Simulation summary

Calculations on CoIrGe2 (cobalt iridium germanide) (Pmc21) (lattice fixed to that of RuIrGe2) with PBEsol yield a total magnetic moment per atom of 0.1 Bohr magnetons per atom.
With MACE-MPA-0+D3(BJ) (machine-learned potential), we obtain for SnCl3Br (Pmn21) (remark: without LO-TO splitting) a highest phonon wavenumber at q = 0 (without LO–TO splitting) of 364 1/cm.
With AM05, we obtain for HfWTi2C4 (hafnium tungsten titanium carbide) (R3m) a DOS within ~0.2 eV of EF of 0.264 states/eV per atom.
Calculations on Pd5In (R32) with PBEsol (remark: without LO-TO splitting) yield a highest phonon wavenumber at q = 0 (without LO–TO splitting) of 211 1/cm.
With r²SCAN, we obtain for TaPd6Sn (P4/mmm) a D_calc of 12.45 g/cm^3, a mean nearest-neighbour (NN) spacing of 2.756 angstrom, a lattice constant a of 3.964 angstrom, a cell parameter along the c axis of 7.962 angstrom and an average distance from the Pd site to its 12 nearest neighbors of 2.807 angstrom.
With rMS-RPBEl, we obtain for NbGaF6 (niobium gallium fluoride) (P312) (+1.6% equibiaxial strain in (0001), other strain components zero) a strain energy of -0.560 meV atom⁻¹ and a direction-averaged in-plane stress σip (positive for tension) of 0.184 GPa.
With DD-r2SCANH, we obtain for BaYO2Cl (P4mm) a computed Eg of 6.0 eV.
Calculations on Ge7Si3 (R3m) (+0.8% biaxial strain in the (11-20) plane) with Tersoff (force field) (remark: without LO-TO splitting) yield a highest phonon wavenumber at q = 0 (without LO–TO splitting) of 489 1/cm.
Calculations on In3V2NiSe6 (P-62m) with HSE06 yield a V/N of 23 A^3/atom.
Calculations on antiperovskite Ca3NBi with r²SCAN yield a VRH shear modulus G of 51.46 GPa, a polycrystalline Young's modulus (Hill) of 119.7 GPa, a second-order elastic constant C11 of 125.8 GPa, a second-order elastic constant C12 of 25.98 GPa, a second-order elastic constant C44 of 52.52 GPa and a Poisson's ratio (Hill) of 0.163.
Calculations on Ba2Cu2Cd2S5 (C2/m) with r2SCAN+D4 yield a V/N of 23 A^3/atom.
Calculations on CaCu2P2 (calcium copper phosphide) (P-3m1) with PBEsol yield a V/N of 17 A^3/atom.
With AM05, we obtain for LuPd2Ag (C2/m) a DOS within ~0.4 eV of EF of 0.400 states/eV per atom.
Calculations on ZnIn6SnN8 (zinc indium tin nitride) (P-42m) with r²SCAN yield a D_calc of 6.762 g/cm^3, a mean nearest-neighbour (NN) spacing of 2.098 angstrom, a lattice constant a of 4.958 angstrom, a cell parameter along the c axis of 9.839 angstrom and an average distance from the In site to its 4 nearest neighbors of 2.164 angstrom.
Calculations on Cd3SeTe2 (P-3m1) with LDA yield a V/N of 25 A^3/atom.
Calculations on GeS2 (Pa-3) with optB88-vdW yield a DOS within ~0.4 eV of EF of 0.389 states/eV per atom.